* Mg2HgS2Se in P3m1, no. 156: MACE-MPA-0 (machine-learned potential) (remark: without LO-TO splitting) highest-frequency Γ mode without LO–TO splitting 324 1/cm
* IrRh2Co3 in Cm, +4.5% shear strain between [010] and [001]: PBEsol mean NN distance 2.499 Å, shortest center-to-vertex distance in the Ir coordination polyhedron 2.503 Å, longest Ir–X distance (X = first-shell neighbor) 2.679 Å